r2SCAN meta-GGA gives Al3Sc in Pm-3m (L12 structure, in shear on (001) along [110], other stresses relaxed) a volume change (at 21% shear strain) of 4.5 %.
r2SCAN meta-GGA predicts that CoSi2 in Fm-3m (fluorite-type structure, in shear on (110) along [001], other stresses relaxed) (remark: past the first instability in r2SCAN) has a volume change (at 14% shear strain) of 0.5 %.